Ca2ZnSi in P21/m
functional: r2SCAN meta-GGA
elastic constant (C46): -0.6 GPa

C14H14N4 in P-1
functional: r2SCAN+rVV10
mean Bader basin volume (C): 9.6 Å³
mean Bader basin volume (H): 6.5 Å³
mean Bader basin volume (N): 15.8 Å³

Mg4Pt2Cu in R-3m
functional: r2SCAN meta-GGA
resistivity times mean free path along worst axis: 16.3 ×10⁻¹⁶ Ω m²

VCoRuRh in Pmmm
functional: r2SCAN meta-GGA
field gradient Vzz (V): 0.85 ×10²¹ V/m²
field gradient's asymmetry (V): 0.00
quadrupole coupling size (V): 1.07 MHz
highest NQR line (V): 0.230 MHz
field gradient Vzz (Co): -1.74 ×10²¹ V/m²
field gradient's asymmetry (Co): 0.91